Simulation summary

MS-B86bl gives a neutral Pd vacancy (site 5 of 5) in WPd12In3 (P4/mmm) (32-atom cell) a density of states within about 0.4 eV of the Fermi level of 0.508 states/eV per atom.